DFT results

Q: What does r²SCAN+rVV10 with HSE06 band edges give for rhombohedral Ni<sub>3</sub>C(10-14) on top of cubic ZnS(110) (remark: this method failed a lab check: a barrier's change between two metals on one substrate)?
A: The Schottky barrier to the conduction band is 1.61 eV and the Schottky barrier to the valence band is 1.79 eV.

Q: What does r²SCAN+rVV10 with HSE06 band edges give for 1L-MoTe<sub>2</sub> on a Nb<sub>2</sub>CS<sub>2</sub> electrode (remark: this method failed a lab check: a barrier's change between two contacts, against spectra)?
A: The Schottky barrier to the conduction band is 1.38 eV and the Schottky barrier to the valence band is -0.00135 eV.